According to DFT (PBEsol), the W monomer on a monolayer of Pt strained pseudomorphically to Ru(0001) (remark: the same calculation in r2SCAN+rVV10 missed its lab check on metal adatoms; the added element's arrangement is assumed) has an E_ads (vs. isolated atom, negative = bound) of -5.258 eV. According to DFT (PBEsol), an isolated Co adatom on Cu(111) with 25% In in the top layer (remark: the same calculation in r2SCAN+rVV10 missed its lab check on metal adatoms; the added element's arrangement is assumed) has an E_ads (vs. isolated atom, negative = bound) of -3.748 eV. At the DFT (PBEsol) level, an isolated Ru adatom on Ta(110) with 25% Cr in the top layer (remark: the same calculation in r2SCAN+rVV10 missed its lab check on metal adatoms; the added element's arrangement is assumed) shows an E_ads (vs. isolated atom, negative = bound) of -7.943 eV. According to r2SCAN+rVV10, an isolated Ru adatom on W(110) with 25% Mg in the top layer (remark: this method missed its lab check on metal adatoms; the added element's arrangement is assumed) has an E_ads (vs. isolated atom, negative = bound) of -6.774 eV.